HgClI [P-4m2, no. 115] by HSE06@PBE → theoretical energy gap 1.65 eV